With r2SCAN, we obtain for PdBi3Ag20F32 [I-42m] a ΔE_f of -1.47 eV per atom. Calculations on ThB2O5 [I-42d] with HSE06 yield a ΔE_f of -3.02 eV per atom. Calculations on Au4Pd5Sc [Cmmm] with r2SCAN yield a ΔE_f of -0.40 eV per atom. Calculations on V2Cr2AlLiO8 [Imm2] with r²SCAN+U yield a ΔE_f of -2.61 eV per atom.